DFT results

Within HSE06 ΔSCF on r2SCAN geometries, a Cr atom occupying a Ti lattice site (CrTi) in rutile TiO2 (charge +2, atom: O with 1 Cr at 1.69 Å and 2 Ti at 2.16 to 2.22 Å, 1.7 Å from the defect) (remark: such values missed their lab check) is found to have a core-level O 1s binding-energy shift (relative to the perfect crystal) of 0.95 eV.